Sn on Zn's site with added H near the interface of amorphous Al2O3 on ZnO(11-20), 2.3 Å into the ZnO from interface 1
functional: HISS
remark: one site in one model; the same calculation in HSE06 missed its lab check
E_t − E_v (+3/+1), ZnO: 2.87 eV